DFT results

formula; symmetry; method; formation energy [eV/atom]
In5Ti2; P4/mbm; r2SCAN+rVV10; -0.3